We ran MS2 on the L12 AuCu₃(111) surface (6.5 Å film) and found that its workfunction is 4.96 eV.